1. Cu$_3$O$_{10}$Re$_2$ (No. 2): r2SCAN+U+rVV10 magnetic moment 0.07 μB per atom
2. AlB$_4$Cr$_4$ (No. 71): r²SCAN magnetic moment 0.00 μB per atom
3. CrNbO5 (P21): r2SCAN+U+rVV10 (remark: the magnetic order is undecided) magnetic moment 0.14 μB per atom
4. Y2RuO4F (I4/m): r²SCAN (remark: the magnetic order is undecided) magnetic moment 0.03 μB per atom
5. GaSnTe (No. 166): r2SCAN+rVV10 magnetic moment 0.00 μB per atom
6. CoTi2WN5 (P1): r²SCAN (remark: the magnetic order is undecided) magnetic moment 0.22 μB per atom
7. Hg3BiSe4Br (P6_3mc): r2SCAN+rVV10 magnetic moment 0.00 μB per atom
8. WOSe (P312): r2SCAN+rVV10 magnetic moment 0.00 μB per atom
9. Li5N (Immm): r²SCAN magnetic moment 0.00 μB per atom
10. N$_2$TiZr$_5$ (No. 51): r²SCAN magnetic moment 0.00 μB per atom
11. HgS$_3$Te (No. 14): r²SCAN magnetic moment 0.00 μB per atom
12. Al$_5$Au$_2$Mg$_3$ (No. 11): r²SCAN magnetic moment 0.00 μB per atom
13. FePdSbO5 (P21/c): r2SCAN+U+rVV10 magnetic moment 0.00 μB per atom
14. Cu2NbO3 (Pca21): r²SCAN (remark: the magnetic order is undecided) magnetic moment 0.05 μB per atom
15. IrTe$_3$ (No. 162): r2SCAN+rVV10 magnetic moment 0.00 μB per atom
16. Fe2PdSe3 (Cmme): r2SCAN+rVV10 magnetic moment 0.00 μB per atom
17. OSi$_2$Ti$_5$ (No. 71): r²SCAN magnetic moment 0.00 μB per atom
18. FeGa$_2$MoRu$_3$Sc (No. 67): GGA-PBEsol (remark: the magnetic order is undecided) magnetic moment 0.04 μB per atom
19. O$_{24}$Re$_3$Sr$_8$Ti$_5$ (No. 83): r2SCAN+U magnetic moment 0.00 μB per atom
20. Sc2HfN (P63/mmc): r²SCAN (remark: the magnetic order is undecided) magnetic moment 0.20 μB per atom
21. CoNi (No. 164): r²SCAN magnetic moment 1.27 μB per atom; vs measured: Co0.5Ni0.5 (alloy, fcc, Fm-3m): saturation moment per atom 1.173 μB (298 K)
22. CuCoAuSe3 (P3m1): r2SCAN+rVV10 magnetic moment 0.00 μB per atom
23. Ba$_2$CoO$_4$ (No. 14): r²SCAN magnetic moment 0.00 μB per atom
24. O$_3$Sm$_2$ (No. 167): r2SCANh (remark: 4f moments left out) magnetic moment 0.00 μB per atom